Within HSE06 on r²SCAN geometries, a Ga atom (bonded to 4 O at 1.83 to 1.90 Å) in a-InGaZnO₄ at a low density of 5.24 g/cm³ (defect-free, melt-quenched sample 1) (remark: such values missed their lab check; a learned potential made the glass) is found to have a NQCC C_Q for Ga-71 of 14.7 MHz.